Computed values

Formula & Space group & Functional & Bulk modulus [GPa] \\
\hline
BaAl$_{2}$H$_{2}$ & P$\bar{3}$m1 & HSE06 & 42 \\